Simulation summary

- tetragonal FePdCl<sub>4</sub> (I-4), neutral Fe-on-Pd antisite, 24-atom simulation cell: BLYP+U net spin moment of the cell 20 μB, largest spin moment on one atom 3.689 μB
- In5Al2N2P5 (Imm2), neutral Al vacancy (next to 4 P), 28-atom cell: DFT-r2SCAN (remark: doubtful: the moment doesn't fit the electron count, so bands are partly filled on this k-mesh) net spin moment of the cell 0.501 μB, largest spin moment on one atom 0.061 μB
- orthorhombic Hf<sub>2</sub>N<sub>2</sub>Se (Immm), Bi-for-Se substitution, on 1 of 5 sublattice sites: DFT-PBEsol net spin moment of the cell 1 μB, largest spin moment on one atom 0.297 μB
- monoclinic Ti<sub>3</sub>Si<sub>5</sub>C<sub>8</sub> (Pm), B-for-Si substitution (site 4 of 5), on 1 of 10 sublattice sites: r2SCAN+D3(BJ)-ATM (remark: doubtful: the cell isn't fully relaxed) net spin moment of the cell 1 μB, largest spin moment on one atom 0.413 μB
- trigonal MoCs<sub>2</sub>F<sub>6</sub> (P-3m1), Rb-for-Cs substitution, on 1 of 6 sublattice sites: r2SCAN+D3(BJ) net spin moment of the cell 6 μB, largest spin moment on one atom 1.253 μB
- MnSr<sub>2</sub>Si<sub>2</sub>O<sub>7</sub> melilite, neutral interstitial Cu atom, 48-atom simulation cell: DFT-r2SCAN net spin moment of the cell 19 μB, largest spin moment on one atom 4.183 μB
- monoclinic PtSn<sub>4</sub>S<sub>8</sub>Se<sub>2</sub> (Cm), P-for-Se substitution (site 2 of 2), on 1 of 4 sublattice sites: TASK net spin moment of the cell 1 μB, largest spin moment on one atom 0.314 μB
- rhombohedral AgSr<sub>2</sub>O<sub>2</sub>Br (R-3m), Cd-for-Ag substitution, on 1 of 4 sublattice sites: LAK net spin moment of the cell 1 μB, largest spin moment on one atom 0.165 μB